We ran r2SCAN with semicore states on an O atom (bonded to 2 Ga and 1 Zn at 1.83 to 1.93 Å) in amorphous InGaZnO4 quenched at 3 K/ps (defect-free, quenched sample 7) (remark: such values missed their lab check; a learned potential made the glass) and found that its quadrupole coupling C_Q of ¹⁷O is 6.04 MHz.